Computed values

hybrid DFT (HSE06) predicts that S substituting for N paired with Mg substituting for Ga (S_N–Mg_Ga) in hexagonal GaN (remark: shallow levels aren't counted) has an only stable charge of 0 e.